Computed values

r²SCAN+rVV10 gives the reaction B-N + NH3 → B-NH2 + H-N of one molecule with one B-N bond in Si₂₈B₂₄N₅₄C₈H₁₀ model of amorphous SiBCN with 8 at.% hydrogen (at one 1.45 Å bond picked as typical, with the attacked B bonded to 2 N and 1 C, and the leaving N to 1 B and 2 Si at angles of 104° and 116° to the bond, with the molecule beside it, before it reacts) (remark: the glass is a bond-switching model; other bonds change too) a q_Bader(attacked B) of 2.12 e, a net atomic charge of the leaving N from Bader analysis of -2.31 e, a partial charge (Bader) on the molecule's N of -1.42 e and a transferred-H Bader charge of 0.48 e.